Simulation summary

Calculations on a (11-20)-oriented film of MgSe (≈8 Å thick, Se → S substitution at the outermost Se sites) with PW91 yield an electron affinity of 3.45 eV.
Calculations on the (010) InGaS<sub>3</sub> surface (space group Cm, #8) (5.7 Å thick film) with PBEsol yield an electron affinity of 4.71 eV.
With LDA, we obtain for the (11-20) surface of GaAlNP (space group P3m1) (5.3 Å film) an electron affinity of 4.78 eV.
With PBEsol, we obtain for the (111) surface of cubic SrF2 (space group Fm-3m) (16.9 Å film) an electron affinity of 1.39 eV.